Computed values

crystal	symmetry	case	method	remark	result
β-Si3N4(10-10) with 4.5 NH2 and 4.5 NH per nm²	-	band of the Hf-Cl stretch of Cl bonded to Hf (the lower in wavenumber of 2 such; one mode per cell) at the reacting site after the step N-H* + HfCl4 → N-HfCl3* + HCl, 1.3 nm² cell	rev-vdW-DF2	such values missed their lab check in r2SCAN+rVV10; the product may have lower forms; less sure, as it couples to atoms that were held	harmonic wavenumber 296 cm-1
wurtzite aluminum nitride	-	Cr on the Al site, charge -2, spin 5/2, about C3v symmetry, nucleus: Cr with 4 N at 2.13 to 2.15 Å, part of the defect and with the most spin	HSE06	not checked against measurements	quadrupole coupling eQVzz/h of ⁵³Cr 2.67 MHz; field-gradient asymmetry η 0.00
TaN (tantalum mononitride)	P-62m	vacancy-assisted Mn migration, replacing tantalum, with a tantalum-site vacancy as its partner	optB86b-vdW on r2SCAN geometries	not checked against measurements; may not be converged with the cell's size	solute-vacancy binding energy (positive if they attract) -0.32 eV
a-Ga2O3	-	Ga atom (neighbours O at 1.86, 1.91, 1.91 and 1.92 Å; nearest metal Ga at 2.82 Å; 1.78 Å from the defect) at an O vacancy with one H 2.9 Å away (charge 0; as H on metal; the missing O was bonded to 3 Ga; the metals nearest to the vacant site are Ga at 1.4 Å, Ga at 1.8 Å, Ga at 2.6 Å, Ga at 3.4 Å and Ga at 3.5 Å)	LAK on r2SCAN geometries	a learned potential made the glass; this form is never the stable one in HSE06	net s spin on the atom (in its PAW sphere) 0.017 electrons; net p spin on the atom (in its PAW sphere) 0.030 electrons; net d spin on the atom (in its PAW sphere) 0.019 electrons
RuO2 (ruthenium(IV) oxide)	P42/mnm	argon trapped by the ruthenium vacancy, Ar in 6-fold O coordination	r2SCAN+rVV10 on rescaled r2SCAN geometries	not checked against measurements; run without spin, though r2SCAN would give the crystal moments; the small cell strains the interstitial, raising its energy	binding energy of interstitial Ar to the vacancy (positive if they attract, without zero-point energy) 5.17 eV; binding energy of interstitial Ar to the vacancy (positive if they attract, with zero-point energy from r2SCAN) 5.17 eV
surface-bound Al(CH3)2Cl on aluminum-terminated Ni2Al3(10-11)	-	-	optB88-vdW//rev-vdW-DF2	the same calculation in rev-vdW-DF2 missed its lab check	adsorption energy (negative if bound) -1.76 eV; formation energy (against Al(s), CH4(g), HCl(g) and H2(g)) -1.83 eV
Ni(EtCp) adsorbed on Ni/Si-terminated NiSi(111) precovered with 1.3 (EtCp) per nm²	-	A = 1.54 nm²	RPBE//rev-vdW-DF2	the same calculation in rev-vdW-DF2 missed its lab check on clean surfaces; the clean surface's cell may differ in width	change in adsorption energy from the clean surface (positive if weaker) 0.55 eV
ZnF2(110)	-	reaction Zn(PMe3)2* + 2 F* → Zn vacancy + ZnF2(PMe3)2(g) at a top Zn atom (originally bonded to 5 F), cell area 1.65 nm²	RPBE//r2SCAN+rVV10	not checked against measurements; a state may be metastable	desorption energy of the etch product 1.42 eV
P at the [001] Σ13 (320) symmetric tilt grain boundary in fcc Cu	-	one segregated atom for every 0.69 nm² of boundary	RPBE	only its sign in r2SCAN was checked against measurements	Rice-Wang change in the work of separation per solute atom (negative if embrittling) (solute at its most stable site on either fracture surface) -0.59 eV
c-silicon	-	pair made of substitutional Se and substitutional Pt, lowest-energy structure taken separately for each charge	r2SCAN	-	transition level above valence band (+2/+1) 0.13 eV; pressure coefficient of the transition level's height above the valence band (+2/+1) -2 meV/GPa; pressure coefficient of the transition level's depth below the conduction band (+2/+1) -16 meV/GPa
pristine (001) facet of C54-type TiSi2	-	Ti atom (bonded to 4 F, and to 2 Si of the surface) of intact adsorbed TiF4, θ = 0.64 nm⁻²	PBEsol ΔSCF on r2SCAN+rVV10 geometries	not checked against measurements; the thin slab distorts; the surface is metastable, as it has a lower form; less sure for a transition metal in a compound	core-level Ti 2p3/2 binding-energy shift (relative to Ti bonded to 4 F in gaseous TiF4, after adding the adsorbate-free surface's work function) -7.54 eV
SF6 on α-cristobalite SiO2(101) with 4.9 F/nm²	-	intact molecule, surface coverage 0.61 nm^-2	rev-vdW-DF2//r2SCAN+rVV10	not checked against measurements	adsorption energy (negative if bound) -0.19 eV
aqueous acid–base equilibrium [Y(C6H5O7)(H2O)5] ⇌ H⁺ + [Y(C6H4O7)(H2O)5]⁻	-	ligand, in any protonation state: citrate	r2SCAN-D4/SMD//B3LYP-D4 with 12 explicit outer waters	the same calculation in ωB97M-V/SMD missed its lab check; the method's mean absolute error on like measurements is 2.6 log units	pKa at 25 °C 7.2
N2H4(ads) → 2 NH2(ads) on Ru(0001) with 5.9 preadsorbed O atoms per nm²	-	A = 1.02 nm²	harmonic transition-state theory on rev-vdW-DF2	this method missed its lab check on clean surfaces' barriers	log10 of the forward rate constant in s⁻¹ (200 °C) 9.6; log10 of the forward rate constant in s⁻¹ (300 °C) 10.2; log10 of the forward rate constant in s⁻¹ (400 °C) 10.7; log10 of the backward rate constant in s⁻¹ (300 °C, per site at unit coverages) 0.3
a-In2O3	-	O atom (neighbours In at 2.16 Å (which has 5 O), In at 2.19 Å (5 O), In at 2.24 Å (5 O); 2.52 Å from the defect) at an O vacancy with one H 3.3 Å away (charge -1; as H on metal; the missing O was bonded to 3 In; the metals nearest to the vacant site are In at 1.4 Å, In at 1.9 Å, In at 2.3 Å, In at 3.1 Å and In at 3.8 Å)	r2SCAN	such values missed their lab check; a learned potential made the glass; metals trap two of the electrons, and in HSE06 such forms are almost never as stable as charge +1	quadrupole coupling C_Q of ¹⁷O 4.33 MHz; field-gradient asymmetry η 0.60
amorphous gallium tin zinc oxide (Ga:Sn:Zn = 1:2:4 in atomic ratio) with interstitial hydrogen	-	mean over 4 sites with 1 Sn + 1 Zn around the site, Fermi level at the conduction band minimum, against ½H2	HSE06	a learned potential made the glass; not checked against measurements	formation energy (charge -1, counting only the hydride at -1) 0.83 eV